With DFT-r2SCAN, we obtain for the (100) surface of PdNiGeSi (space group Pmn21) (6.7 Å film) a WF of 4.60 eV.

Calculations on NbTiN2 (11-20) (space group P3m1) (thickness t = 9.6 Å) with DFT-PBE yield a WF of 3.45 eV.

With DFT-PBEsol, we obtain for InCo (110) (space group Pm-3m) (thickness t = 8.7 Å) a WF of 4.63 eV.

Calculations on NiAl5 (100) (space group C2/m) (thickness t = 6.7 Å) with DFT-PBEsol yield a WF of 4.14 eV.

Calculations on beta-molybdenum digermanide (110) (thickness t = 9.4 Å) with DFT-PBE yield a WF of 4.26 eV.

Calculations on Al2Cu (001) (space group P2/m) (thickness t = 6.5 Å) with r²SCAN+rVV10 yield a WF of 4.38 eV.

With DFT-PBEsol, we obtain for tetragonal BaNi2As2 (101) (space group I4/mmm) (thickness t = 11.5 Å) a WF of 4.21 eV.

Experimentally, CuO (tenorite, C2/c) has a work function of 5.3 eV. Calculations on the (101) surface of CuO (space group P42/mmc) (10.3 Å film) with WC yield a WF of 5.54 eV.

Calculations on Zr2TiNbN4 (010) (space group C2/m) (thickness t = 4.7 Å) with DFT-PBEsol yield a WF of 2.94 eV.

With optB86b-vdW, we obtain for a two-dimensional crystal of Sb4As3Br3 (space group C2/m) (2-layer-thick film) a WF of 5.03 eV.

Calculations on ordered W0.5Mo0.5 (010) (space group Cmmm) (thickness t = 11.2 Å) with DFT-PBE yield a WF of 4.60 eV.

Calculations on a (110) thin film of lithium (with a thickness of about 11 Å) with DFT-PBEsol yield a WF of 2.98 eV.